First-principles data

rhombohedral GaSi4C4N (space group R3m, rhombohedral) | HSEsol | net spin moment 0.00 μB per atom
cubic RuBe4Si (space group F-43m, cubic) | r2SCAN, with independent particles | film extinction coefficient at 365 nm 2.19 | 365 nm refractive index (RI) of the film 3.91
rhombohedral SrCdO2 (space group R-3m, rhombohedral) | DD-r2SCANH with spin-orbit coupling | computed energy band gap 4.39 eV
orthorhombic TiVO2 (space group Pbcm, orthorhombic) | r2SCAN+U | D_calc 5.38 g/cm^3 | decomposition energy ΔEd (compound minus competing phases) 215 meV atom⁻¹
hexagonal KF (potassium fluoride) (space group P6_3/mmc, hexagonal), (10-10) slab | r²SCAN | E_surf 0.33 J m⁻²
KCu2Te2 (space group I4/mmm), (102) surface | r²SCAN | workfunction 4.09 eV
orthorhombic Ca4GaSe3 (111) (space group Cmcm, orthorhombic) | r²SCAN | workfunction 2.95 eV
BaW6Br11Cl3 (space group R3) | r²SCAN | net spin moment 0.00 μB per atom
orthorhombic Lu4HfO8 (space group Cmc2_1, orthorhombic) | PBE0 | ε(0) 10.1
tetragonal HgAs2 (space group P4_32_12, tetragonal) | r²SCAN | formation energy per atom 0.00 eV atom⁻¹
La3Os (space group Pnma) | r²SCAN | V/N 31.4 Å³ per atom
rhombohedral CoGa (space group R-3, rhombohedral) | r²SCAN (remark: the magnetic order is undecided) | net spin moment 0.18 μB per atom